{"formula": "CaSO4", "sg": "P213, no. 198", "lab value": "CaSO4 (Cmcm): formation enthalpy -1434.5 kJ/mol (298 K, anhydrous)", "xc": "r2SCAN", "formation energy from the elements [eV per atom]": -2.27}
{"formula": "CrSn3P4", "sg": "P2/c, no. 13", "xc": "r2SCAN+rVV10", "formation energy from the elements [eV per atom]": -0.03}
{"formula": "Al2Hf3N5", "sg": "R3m, no. 160", "xc": "r2SCAN", "formation energy from the elements [eV per atom]": -1.74}
{"formula": "Ca3Zr4As3", "sg": "Cmcm, no. 63", "xc": "r2SCAN", "formation energy from the elements [eV per atom]": -0.96}
{"formula": "Ag3As2", "sg": "C2/m, no. 12", "xc": "r2SCAN+rVV10", "formation energy from the elements [eV per atom]": 0.14}
{"formula": "YPtAl", "sg": "P-6m2, no. 187", "xc": "r2SCAN", "formation energy from the elements [eV per atom]": -1.10}
{"formula": "Zn2GaAsN4", "sg": "I-42m, no. 121", "xc": "r2SCAN", "formation energy from the elements [eV per atom]": -0.23}
{"formula": "Sn2GeAs4", "sg": "P-42c", "xc": "r2SCAN+rVV10", "formation energy from the elements [eV per atom]": -0.04}
{"formula": "BaY3Si2", "sg": "P-1, no. 2", "xc": "r2SCAN", "formation energy from the elements [eV per atom]": -0.63}
{"formula": "MgSiO3", "sg": "Fddd, no. 70", "lab value": "MgSiO3 (I): formation enthalpy -1548.9 kJ/mol (298.15 K, HF solution calorimetry)", "xc": "SCAN", "formation energy from the elements [eV per atom]": -2.91}
{"formula": "Zn3MoO5", "sg": "Cmc21, no. 36", "xc": "r2SCAN", "formation energy from the elements [eV per atom]": -1.65}
{"formula": "CuTiO2", "sg": "Imma, no. 74", "xc": "r2SCAN+U", "formation energy from the elements [eV per atom]": -2.40}
{"formula": "B2SeS2", "sg": "I-42d, no. 122", "case": "spin-paired calculation", "xc": "r2SCAN+rVV10", "formation energy from the elements [eV per atom]": -0.38}
{"formula": "Ba2Bi2O7", "sg": "Imma, no. 74", "xc": "r2SCAN+rVV10", "formation energy from the elements [eV per atom]": -1.90}
{"formula": "HfZrSnO6", "sg": "P42nm, no. 102", "xc": "r2SCAN+rVV10", "formation energy from the elements [eV per atom]": -3.14}
{"formula": "GeTa2O7", "sg": "P2/c", "xc": "r2SCAN+rVV10", "formation energy from the elements [eV per atom]": -2.71}
{"formula": "Mn2N", "sg": "I41/amd, no. 141", "xc": "r2SCAN", "formation energy from the elements [eV per atom]": -0.48}
{"formula": "CaMgBe4P4", "sg": "I-4m2, no. 119", "xc": "r2SCAN", "formation energy from the elements [eV per atom]": -0.65}
{"formula": "ScFeC2", "sg": "P4/nmm, no. 129", "xc": "r2SCAN", "formation energy from the elements [eV per atom]": -0.29}
{"formula": "Mn2ZnC", "sg": "P4/nmm", "xc": "r2SCAN", "formation energy from the elements [eV per atom]": -0.02}
{"formula": "GeBN2Cl", "sg": "P21", "xc": "r2SCAN+rVV10", "formation energy from the elements [eV per atom]": -0.88}
{"formula": "SrC3", "sg": "C2/m, no. 12", "xc": "r2SCAN+rVV10", "formation energy from the elements [eV per atom]": -0.14}
{"formula": "BiCu2InTe4", "sg": "R-3m", "xc": "r2SCAN+rVV10", "formation energy from the elements [eV per atom]": -0.14}
{"formula": "Mg2NiP2", "sg": "P3, no. 143", "xc": "r2SCAN+rVV10", "formation energy from the elements [eV per atom]": -0.64}